First-principles data

crystal  space group  case  method  remark  result
saturated AlN(10$\bar{1}$0) with one Al–NH$_{2}$ bond per topmost Al and one N–H bond per topmost N  -  band of the antisymmetric deformation of CH3 bonded to N (12 modes per cell) at the reacting site after the step N-H* + Hf(NMe2)4 → N-Hf(NMe2)3* + HNMe2, 0.9 nm² cell  r2SCAN+rVV10  noisy force constants; the product may have lower forms  lowest harmonic normal-mode frequency within the band 1452 cm^-1; highest harmonic normal-mode frequency within the band 1506 cm^-1; harmonic frequency (E ⊥ surface) 1479 cm^-1; band position (harmonic, electric vector parallel to the surface) 1472 cm^-1
neutral Li atom interacting with a neutral Hf atom in vacuum  -  lowest electronic state found, head-on collision, by centre-of-mass energy  scalar-relativistic LDA  not checked against measurements; lacks spin-orbit coupling, which matters here  r$_{min}$(E = 1 eV) 1.776 Å; r$_{min}$(E = 3 eV) 1.525 Å; r$_{min}$(E = 10 eV) 1.242 Å; r$_{min}$(E = 30 eV) 0.999 Å; r$_{min}$(E = 100 eV) 0.737 Å
amorphous oxide with a metal composition of In:Ga:Zn = 4:1:1  -  O atom (neighbours Ga at 1.86 Å (which has 4 O), Zn at 2.03 Å (4 O), Zn at 2.07 Å (4 O), In at 2.30 Å (4 O); 2.62 Å from the defect) at an O vacancy (charge 0; the missing O was bonded to 1 In, 1 Ga and 2 Zn; nearest metals Ga at 1.6 Å, In at 1.7 Å, Zn at 2.4 Å, Zn at 2.5 Å and Zn at 3.5 Å)  LAK with a full core hole on r2SCAN geometries  such values missed their lab check; a learned potential made the glass  O K-edge XAS onset shift vs. the same atom in the defect-free structure 0.02 eV; O K-edge absorption centroid shift relative to the same atom without the defect 0.18 eV
the reaction H2* → 2 H* on Al-terminated RuAl(100)  -  -  r2SCAN+rVV10//rev-vdW-DF2  not checked against measurements  reaction energy with each species adsorbed separately -0.15 eV
low-k organosilicate glass (SiCOH) with a 2:3 CH3:Si ratio (Si$_{27}$C$_{18}$O$_{45}$H$_{54}$ supercell)  -  reaction Si-O + HCl → Si-Cl + H-O of one molecule with one Si-O bond, at one 1.63 Å bond picked for a low transition state, with the attacked Si bonded to 3 O and 1 C, and the leaving O to 2 Si at an angle of 140° to the bond, at the transition state  r2SCAN+rVV10  the glass is a bond-switching model  net charge on the attacked Si by Bader partitioning 3.06 e; QTAIM charge of the leaving O atom -1.52 e; QTAIM charge of the molecule's Cl atom -0.76 e; Bader charge q(H) of the transferred atom 0.67 e
m-phase HfO$_{2}$ (P21/c) containing yttrium at 9.38% and phosphorus at 9.38% of all cations  -  stress-free, one quasi-random Hf26Y3P3O64 cell  PBEsol  not checked against measurements  mean high-frequency relative permittivity 4.64
Zr5Pd9P7  Amm2  r2SCAN structure, axes a < c < b  HSE06  -  product of bulk resistivity and electron mean free path for current along a, with constant mean free path 43.4 ×10⁻¹⁶ Ω m²; ρ₀λ product along b (constant mean free path approximation) 81.8 ×10⁻¹⁶ Ω m²; ρ₀λ product along c (constant mean free path approximation) 47.0 ×10⁻¹⁶ Ω m²; constant-mean-free-path ρλ (harmonic mean over the three principal axes) 53.0 ×10⁻¹⁶ Ω m²
zinc blende Al$_{0.75}$Sc$_{0.25}$N doped with 16.7% La on the cation sites  -  stress-free, one quasi-random Al28Sc12La8N48 cell  r2SCAN+rVV10  -  mean Bader net atomic charge on aluminum 2.47 e; mean Bader net atomic charge on scandium 1.85 e; mean Bader net atomic charge on lanthanum 1.78 e; mean Bader net atomic charge on nitrogen -2.20 e
the reaction NbH3Cp2(g) + 43/12 SiH2I2(g) → NbSi2(s) + 19/12 SiI4(g) + 10/3 CH3CCH(g) + 3 H2(g) + 5/6 HI(g)  -  -  CCSD(T) with measured sublimation enthalpies and rev-vdW-DF2's formation energy of the solid  -  reaction enthalpy at 298 K 3.20 eV
homogeneous gas reaction SiH$_{3}$N(CH$_{3}$)$_{2}$ + OH → SiH$_{2}$N(CH$_{3}$)$_{2}$ + H$_{2}$O (abstraction route)  -  -  PBE0-D3(BJ)//ωB97X-D3(BJ)  the same calculation in ωB97M-V missed its lab check on activation energies  enthalpic barrier at 298 K from infinitely separated reactants along the doublet reaction path -17.0 kJ/mol
cubic Mo  Im$\bar{3}$m  suspended (111)-oriented film, 1.18 nm in thickness,, 13 atomic layers, 300 K, current along [1-21]  PBEsol + non-self-consistent spin-orbit coupling on rescaled r2SCAN geometries  not checked against measurements  ballistic conductance per unit width for a Fermi level shift of -0.2 eV 10.1 G₀/nm; ballistic conductance per unit width for a Fermi level shift of -0.1 eV 9.26 G₀/nm; ballistic conductance per unit width for a Fermi level shift of +0.1 eV 6.58 G₀/nm; ballistic conductance per unit width for a Fermi level shift of +0.2 eV 8.22 G₀/nm
gas-phase reaction In(OiPr)3 + NH3 → In(NH2)(OiPr)2 + iPrOH  -  -  transition-state theory on ωB97M(2)//PBE0-D3(BJ)  not checked against measurements; the saddle lies below the separated products; the reactants first form a complex; the barrier from the reactants' complex may be much higher  log10 k$_{eff}$ (s⁻¹) per molecule at 100 Pa co-reactant pressure and 200 °C 5.8; log10 k$_{eff}$ (s⁻¹) per molecule at 100 Pa co-reactant pressure and 300 °C 5.3; log10 k$_{eff}$ (s⁻¹) per molecule at 100 Pa co-reactant pressure and 400 °C 4.9
clean (111) surface of rhodium  -  F atom (bonded to 3 Rh of the surface; one of 2 alike) of reacted XeF2 (split into Xe (on Rh) and 2 × F (on Rh)), coverage 1.01 per nm²  PBEsol ΔSCF on r2SCAN+rVV10 geometries  not checked against measurements; other products may be lower  F 1s core-level shift (CLS) from F bound to Xe in gas-phase XeF$_{2}$ after conversion to the vacuum scale by adding the adsorbate-free surface's work function -3.30 eV
wurtzite GaN co-doped with Zn (16.7% of cation sites) and Sn (16.7% of cation sites)  -  stress-free, one quasi-random Ga32Zn8Sn8N48 cell, single domain  HSE06  not checked against measurements  second-order elastic constant C11 319 GPa; second-order elastic constant C12 124 GPa; second-order elastic constant C13 94 GPa; second-order elastic constant C33 340 GPa; second-order elastic constant C44 85 GPa
gas-phase reaction GeCl3(OiPr) → GeHCl3 + Me2CO  -  -  transition-state theory on ωB97M(2)//PBE0-D3(BJ)  not checked against measurements  log10 of the high-pressure-limit rate constant in s⁻¹ at 200 °C -15.7; log10 of the high-pressure-limit rate constant in s⁻¹ at 300 °C -10.6; log10 of the high-pressure-limit rate constant in s⁻¹ at 400 °C -7.1
a-InGaZnO$_{4}$ at a low density of 4.75 g/cm³  -  hydroxyl's O at interstitial H (charge +1)  r2SCAN ΔSCF  a learned potential made the glass; without the cell's charged background, about 0.2 eV higher per unit of positive charge; some sites aren't minima in HSE06; some sites include a lasting rearrangement of the glass  O 1s core-level binding energy shift relative to the O average in the defect-free film, averaged over the 3 sites bonded to 2 In and 1 Zn 1.58 eV; O 1s ⟨ΔE$_{b}$⟩ over the 3 sites with bonds to 3 In (zero at the mean O binding energy of the film without defects) 1.87 eV; O 1s core-level binding energy shift relative to the O average in the defect-free film, averaged over the 3 sites bonded to 1 In and 1 Ga 1.90 eV; site-averaged O 1s CLS in 1 In + 1 Ga + 1 Zn coordination (3 sites, site BE minus mean O BE in the defect-free film) 1.96 eV; O 1s core-level binding energy shift relative to the O average in the defect-free film, averaged over the 7 sites bonded to 1 In and 2 Zn 1.57 eV